First-principles data

We ran r2SCAN on LiTe2S (Cm) and found that its mean bond length between the Li site and its 5 nearest neighbours is 2.765 angstrom.